Simulation summary

compound	symmetry	system	theory	remark	result
orthorhombic YAg	Cmcm, No. 63	-	TM	-	density of states within about 0.2 eV of the Fermi level 0.929 states/eV per atom; mean Fermi velocity 3.143 10⁵ m/s
tetragonal Ca₅Au₄Cd	P4/mmm, No. 123	-	hybrid DFT (HSE06)	doubtful: it includes the strain energy of another functional's geometry	formation energy -0.6 eV per atom
monoclinic Sr₂Ge₃Se₈	C2/m, No. 12	at 4 GPa	hybrid DFT (HSE06)	-	computed smallest direct gap 0.473 eV
orthorhombic Nb₄Pt₃Rh	Pmmm, No. 47	-	rev-vdW-DF2	-	computed band gap 0.0 eV
rhombohedral PtCo₂Ge₄	R-3m, No. 166	-	MACE-MPA-0 (machine-learned potential)	-	formation energy -0.3 eV per atom
tetragonal MgZnCu₂N	P4/mmm, No. 123	-	TM	-	density of states within about 0.4 eV of the Fermi level 0.338 states/eV per atom
rhombohedral NaBrF₆	R-3m, No. 166	-	DFT-LDA	-	formation energy -1.6 eV per atom
triclinic C₆H₈Te₄	P1, No. 1	at 4 GPa	rev-vdW-DF2	-	hole mass (harmonic mean over directions) 0.847 m_e